First-principles data

compound	symmetry	functional	volume-normalised absorption cross-section of a small spherical particle in water over 400–700 nm [μm²/μm³]	volume-normalised absorption cross-section of a small spherical particle in water over 700–1350 nm [μm²/μm³]
CaMgAu4Zn2	R-3m	DFT (r2SCAN)	21	2.3